CaYCuAl in F-43m
functional: PET-OMat-S (machine-learned potential)
formation energy from the elements: -0.21 eV per atom

Re3Ru5 in P-6m2
functional: PET-OMAD-S (machine-learned potential)
lowest zone-centre optic mode frequency (negative when imaginary): 55.00 cm-1

Janus SnSSe in P3m1
functional: PBEsol+D3(BJ)
computed lowest direct bandgap: 1.298 eV

Na2MnSnI6 in R3
functional: DFT-LDA
remark: doubtful: it includes the strain energy of another functional's geometry
formation energy from the elements: -0.96 eV per atom

BeGeN2 in I-42d, biaxially strained by +0.8% in the (100) plane
functional: DFT (PBEsol)
total energy per atom referenced to zero strain: 1.053 meV atom⁻¹
average of the two in-plane principal stresses (tension taken as positive): 2.674 GPa

NbV3Ni8 in Immm, biaxially strained by +0.5% in the (001) plane
functional: r2SCAN meta-GGA
remark: without LO-TO splitting
top zone-centre optical mode: 287 cm-1

Ti4GaGe in P4/mmm
functional: DFT (PBEsol)
density of states within about 0.2 eV of the Fermi energy: 0.675 states/eV per atom
polarization-averaged intraband plasma energy: 2.676 eV
ab-plane unscreened plasma frequency: 2.957 eV
c-axis Drude plasma frequency: 2.000 eV
product of resistivity and electron mean free path, averaged over directions: 23.25 10⁻¹⁶ Ω m²
bulk resistivity × MFP, basal plane: 18.97 10⁻¹⁶ Ω m²

Cs2LiBiCl6 in Fm-3m
functional: G0W0+BSE
electron–hole binding energy of the lowest direct excitonic state: 1.077 eV
energy of the first bright exciton: 5.189 eV
index of refraction at 589 nm (excitons included): 1.835